optB86b-vdW predicts that SrRu2GeAs (I4mm) has a density of states within about 0.2 eV of the Fermi level of 0.525 states/eV per atom.

DFT-PBEsol gives tetragonal TlP (I4/m, no. 87) (external pressure of 1 GPa) a density of states within about 0.2 eV of the Fermi level of 0.317 states/eV per atom.

DFT-HSE06 gives tetragonal Sn2Ca2SbP (P4mm, no. 99) a density of states within about 0.2 eV of the Fermi level of 0.215 states/eV per atom.

optB88-vdW predicts that rhombohedral Y2SiSe (R-3m, no. 166) (keeping the Sc2SiSe lattice) has a density of states within about 0.2 eV of the Fermi level of 0.255 states/eV per atom and a mean Fermi velocity of 4.928 10⁵ m/s.

DFT-PBEsol gives trigonal Ga2Cu2ScY (P-3m1, no. 164) (external pressure of 3 GPa) a density of states within about 0.2 eV of the Fermi level of 0.488 states/eV per atom.

DFT-HSE06 gives hexagonal AlCu2Hf (P63/mmc, no. 194) a density of states within about 0.2 eV of the Fermi level of 0.231 states/eV per atom.

DFT-HSE06 predicts that IrRu3 (Pmmm) has a density of states within about 0.2 eV of the Fermi level of 0.704 states/eV per atom and a mean Fermi velocity of 7.283 10⁵ m/s.

OFR2 predicts that orthorhombic Ag3AuLa2 (Pmm2, no. 25) (external pressure of 1 GPa) has a density of states within about 0.2 eV of the Fermi level of 0.821 states/eV per atom.

r²SCAN+SOC gives orthorhombic Al4Pd2Zn (Cmmm, no. 65) a density of states within about 0.2 eV of the Fermi level of 0.198 states/eV per atom.

DFT-HSE06 predicts that Li2AuSi (F-43m) (on the lattice of Li2AuGe) has a density of states within about 0.2 eV of the Fermi level of 0.232 states/eV per atom and a mean Fermi velocity of 10.92 10⁵ m/s.

rev-vdW-DF2 predicts that tetragonal Cu2TiGe (P4/mmm, no. 123) has a density of states within about 0.2 eV of the Fermi level of 0.604 states/eV per atom and a mean Fermi velocity of 3.462 10⁵ m/s.

MS2 predicts that tetragonal InWTi2 (P4/mmm, no. 123) (uniaxial ε_[110] = +3%, ε⊥ = 0) has a density of states within about 0.2 eV of the Fermi level of 0.620 states/eV per atom and a mean Fermi velocity of 3.455 10⁵ m/s.

DFT-HSE06 predicts that hexagonal SnAu2Ba2As (P-6m2, no. 187) has a density of states within about 0.2 eV of the Fermi level of 0.461 states/eV per atom.

HSE03 predicts that orthorhombic Al4NAs3 (Amm2, no. 38) has a density of states within about 0.2 eV of the Fermi level of 0.063 states/eV per atom.

r²SCAN+rVV10 gives trigonal MoTaS3Te (P3m1, no. 156) (-1% (0001) biaxial strain) (remark: doubtful: a missing or small moment may come from starting with too little spin, or none) a density of states within about 0.2 eV of the Fermi level of 0.784 states/eV per atom and a largest spin moment on one atom of 0.000 μB.

DFT-PBEsol predicts that orthorhombic NbTaP2 (Pmm2, no. 25) (-1.5% (010) biaxial strain) has a density of states within about 0.2 eV of the Fermi level of 0.109 states/eV per atom, an energy relative to the unstrained cell of 7.372 meV/atom and a mean in-plane stress, positive in tension of -5.163 GPa.